| compound | case | functional | remark | result |
|---|---|---|---|---|
| Si(111), with one H on each top Si atom | etch step (*Si)Si(OH)3 + H2O(g) → *SiH + Si(OH)4(g) (H2O breaking the last Si-Si back bond; once the site has reacted with 2 H2O), 1.15 nm² cell | HSE06-D3(BJ)//r2SCAN+rVV10 with a CCSD(T) cluster correction | r2SCAN+rVV10 missed its lab check on barriers; may include the relief of strain in an etched pit | activation energy of the reverse reaction starting from the adsorbed products 2.97 eV |
| bare monoclinic HfO2(001) | etch step Br2(g) → Br (on 1 Hf and 1 O) + Br (on 2 Hf) (Br2 breaking its Br-Br bond), 1.06 nm² cell | rev-vdW-DF2//r2SCAN+rVV10 | not checked against measurements; a higher saddle may lie on the way; the saddle covers only a later part of the step; the saddle covers only part of the step; the surface is metastable, as it has a lower form | reverse reaction barrier 0.39 eV |
| bare β-Ga2O3(010) | ligand transfer O* + SiF4 → O-SiF3* + F*, which hands F to a top Ga atom (originally bonded to 3 O), 1.37 nm² cell | ωB97M-V//r2SCAN+rVV10 | not checked against measurements; a higher saddle may lie on the way; the saddle covers only a later part of the step; the saddle covers only part of the step; the surface is metastable, as it has a lower form | reverse reaction barrier 0.25 eV |
| otherwise H-passivated Si(001)-2×1 surface | reaction SiHCl3(g) → SiHCl2* + Cl* (dissociative adsorption; SiHCl2 goes to the As atom and Cl to the Si atom) at the two atoms of one dimer (bare Si and bare As), 2.36 nm² cell | HSE06-D3(BJ)//r2SCAN+rVV10 | r2SCAN+rVV10 missed its lab check on barriers; its electronic state is in doubt | Ea,rev 1.00 eV |
| Si dangling bond back-bonded to three N atoms near the interface of Si3N4 on the polar faces of Al0.25Ga0.75N | 1.0 Å into the amorphous Si3N4 from interface 2, the N face, (000-1), of Al0.25Ga0.75N against Si3N4, total charge 0, reaction: Si• + H2 → Si-H + H | LC-ωPBE | one path at one site in one model; the products have a lower arrangement; not checked against measurements | Ea,rev 0.21 eV; reaction energy 0.39 eV |
| otherwise H-terminated Si(110) | reaction GeH3* + H* → GeH2* + H2(g) (elimination from an adsorbed fragment; the group's H leaves with the other site's H) at two bonded surface atoms (Ge-GeH3 and Ge-H), 1.25 nm² cell | r2SCAN+rVV10 | not checked against measurements; may be too high, as the path was followed without spin; the path's product lies well above the lowest | reverse reaction barrier relative to the adsorbed product state 0.23 eV |
| an O vacancy near the interface of amorphous ZrO2 on amorphous Al2O3 | 1.9 Å into the amorphous Al2O3 from interface 1, total charge +1, reaction: H in the O vacancy → the vacancy + H on a nearby anion | HSE | one path at one site in one model; the products have a lower arrangement; not checked against measurements | Ea,rev 1.23 eV |
| adsorbate-free Ru(0001) | reaction MoO2Cl2 → MoOCl2* + O* (dissociative adsorption), 1.01 nm² cell | RPBE//r2SCAN+rVV10 | r2SCAN+rVV10 missed its lab check on barriers; a higher saddle may lie on the way; other bonds change too; the saddle covers only a later part of the step; the saddle may be that of another motion | Ea,rev 0.55 eV |
| regular O atom near the a-HfO2/a-In3GaZn2O8 interface | 5.5 Å into the amorphous HfO2 from interface 1, total charge +1, reaction: O-H → H on another O, sought towards the channel's middle | HSE | one path at one site in one model; the products have a lower arrangement; not checked against measurements | Ea,rev 0.19 eV; reaction energy 0.13 eV |
| an O vacancy near the interface of amorphous Al2O3 on amorphous InGaZnO4 | 2.0 Å into the amorphous Al2O3 from interface 2, total charge +2, reaction: H in the O vacancy + H on a nearby anion → the vacancy + H2 | HSE | one path at one site in one model; may include a change elsewhere in the stack; not checked against measurements | Ea,rev 0.75 eV |
| threefold-coordinated C atom on a top-layer Si site (three C neighbors, one dangling bond) near the polar 4H-SiC/SiO2 interface in model 4 | 0.9 Å into the 4H-SiC from interface 1, the Si face, (0001), of 4H-SiC against SiO2, total charge 0, reaction: C-H → bare C + H on a nearby anion | r²SCAN | one path at one site in one model; the products have a lower arrangement; the same calculation in HSE06 missed its lab check | Ea,rev 0.13 eV; reaction energy 3.91 eV |
| α-quartz SiO2(0001) with a silanol number of 9.7 OH/nm² (all geminal) | etch step (*O)2SiF(OH) + HF(g) + NH3(g) → (*O)2SiF2 + H2O(g) + NH3(g) (HF replacing OH, with NH3 as the proton's relay), 1.44 nm² cell | HSE06-D3(BJ)//r2SCAN+rVV10 | r2SCAN+rVV10 missed its lab check on barriers; a higher saddle may lie on the way; the saddle covers only a later part of the step; the saddle covers only part of the step; the saddle may be that of another motion | reverse activation barrier measured from an intermediate state 0.41 eV |